Computed values

Within r2SCAN with independent particles and HSE06's gap, monoclinic Cu₂BaS₂ in C2/m (gap: HSE06, wavelength: 589, thickness: 500) is found to have an electronic contribution to the relative permittivity at the independent-particle level of 6.55.

Within r2SCAN+rVV10 with independent particles and HSE06's gap, hexagonal CdCsPO₄ in P6₃ (gap: HSE06, wavelength: 589, thickness: 500) is found to have an electronic contribution to the relative permittivity at the independent-particle level of 2.67.

rhombohedral ordered Mg₀.₂₅Cd₀.₇₅Cl₂ in R-3m (gap: HSE06, wavelength: 589, thickness: 500) was studied in r2SCAN+rVV10 with independent particles and HSE06's gap, where its electronic contribution to the relative permittivity at the independent-particle level equals 3.28.

Within r2SCAN with independent particles and HSE06's gap, wurtzite BAs (gap: HSE06, wavelength: 589, thickness: 500) is found to have an electronic contribution to the relative permittivity at the independent-particle level of 8.51.

Within r2SCAN with independent particles and HSE06's gap, tetragonal HfSi₂PoO₈ in I-4m2 (gap: HSE06, wavelength: 589, thickness: 500) is found to have an electronic contribution to the relative permittivity at the independent-particle level of 3.99.